First-principles data

DFT-PBE predicts that NbMo2 [Fmmm] has a D(E) averaged from about 0.4 eV below to about 0.4 eV above E_F of 0.579 states/eV per atom.

DFT-PBE gives a (010)-oriented Ga3As2Sb surface [Imm2] (t_film = 18.8 Å) a VBM depth below vacuum of 4.6 eV.

DFT (LDA) gives a neutral vacancy on the fluorine sublattice in RbAgF3 [Pm-3m] (relative to the pure elements, supercell of 35 atoms) a defect formation enthalpy ΔH_f of 2.5 eV.

HSE06@PBE predicts that a (110)-oriented ordered Ga0.5Al0.5N surface [P4/mmm] (t_film = 6.2 Å) has an EA of 3.5 eV.

PBE0@PBE predicts that the (11-20) face of bromellite (beryllium monoxide) (t_film = 5.4 Å) has a calculated electronic band gap of 8.2 eV. Measurements on bulk BeO (P63mc) find a band gap of 10.6 eV.

DFT-r2SCAN predicts that a two-dimensional crystal of ordered MoTe0.25Se1.75 (remark: doubtful) has a VBM depth below vacuum of 5.6 eV.

revPBE predicts that a neutral vacancy on the titanium sublattice (site 1 of 2) in Ti5SiN8 [I-4] (28-atom supercell) (remark: doubtful) has a net spin magnetisation per cell of 3.985 Bohr magnetons.

DFT-r2SCAN gives a two-dimensional crystal of NbSeTe [P-3m1] (number of layers: 1) (remark: doubtful: it includes the strain energy of another functional's geometry) a ΔE_f of -0.7 eV/atom.

MACE-MPA-0 (machine-learned potential) predicts that ordered CuS0.5Se0.5 [P3m1] has a ΔE_f of -0.1 eV/atom.

AM05 gives MoSTe [P-3m1] (at a (0001) biaxial strain of +3%, indices referred to the ordered structure's axes) a calculated energy gap between occupied and unoccupied states of 0.067 eV.

PET-MAD-S 1.6 (machine-learned potential) predicts that LiCaMg2 [P4/mmm] has a frequency of the lowest Γ-point optical mode (negative values denote imaginary frequencies) of 142.9 cm⁻¹.

DFT-PBEsol predicts that Hf2Ti2NbC4N [Imm2] has an atomic volume of 11 Å3/atom.

DFT-PBE predicts that a neutral vacancy on the silicon sublattice (site 3 of 6) in MoSi3C4 [Cm] (32-atom supercell) has an average outward displacement of the defect's nearest neighbors of 0.167 Å and a max. displacement of host atoms of 0.327 Å.

DFT-PBE gives a (100)-oriented α-cristobalite silicon(IV) oxide surface [P4_12_12] (t_film = 10.2 Å) a mean nearest-neighbor separation of 1.586 Å, an extent of the slab's atomic coordinates along the surface normal of 9.422 Å and a separation of the closest pair of atoms of 1.530 Å.

PBE+D3(BJ) predicts that a silicon dopant on an antimony site in Cu3SbSe4 [I-42m] (1/4 substitution) has a D(E) averaged from about 0.4 eV below to about 0.4 eV above E_F of 0.411 states/eV per atom.

DFT-PBEsol predicts that a neutral Hg-on-S antisite (site 1 of 6) in Cd2HgS3 [P3m1] (36-atom cell, from the pure elements) (remark: doubtful) has a defect formation enthalpy ΔH_f of 1.9 eV.

DFT-PBE predicts that an oxygen dopant on a nitrogen site (next to 3 Ge) in ordered Ge1.5Si1.5N4 [P-6] (dopant: O, 12.5%) has a calculated largest spacing between adjacent energy levels near the Fermi level of 2.276 eV and a calculated energy gap between occupied and unoccupied states of 0.000 eV.

r2SCAN+rVV10 predicts that a tin dopant on a gallium site (next to 1 As, 1 P and 2 Sb) in Ga2Al4As2PSb3 [Pm] (1/4 substitution) (remark: doubtful: it includes the strain energy of another functional's geometry) has a substitution energy E_sub of 1.3 eV.

PBEsol+D3 predicts that a two-dimensional crystal of BiSbTe3 [Cm] (layer count 2) has a VBM depth below vacuum of 4.7 eV.

DFT-r2SCAN gives TaNb2Al9 [Immm] a lattice parameter a of 3.832 Å, a unit-cell parameter b of 8.545 Å, a length of lattice vector c of 11.49 Å, a ρ_calc of 5.380 g/cc, a mean nearest-neighbor separation of 2.708 Å and a separation of the closest pair of atoms of 2.707 Å.

rev-vdW-DF2 predicts that a two-dimensional crystal of α-tin(II) oxide (layer count 3) has a cleavage energy E_cl of 0.4 J/m^2.

SevenNet-l3i5 (machine-learned potential) predicts that a (001)-oriented pyrite-type copper disulphide surface (t_film = 5.8 Å) has a surface energy per unit area of 0.1 J/m^2.

PET-OMAD-S (machine-learned potential) predicts that Ga4AsN3 [P-43m] has a G_Hill of 67.50 GPa, a VRH Young's modulus of 173.1 GPa and a mixing enthalpy with respect to F-43m GaAs and F-43m GaN of 272.4 meV/atom.

WC predicts that the (0001) surface of GaAlO3 [R-3] (17.9 Å film) has an EA of 3.1 eV.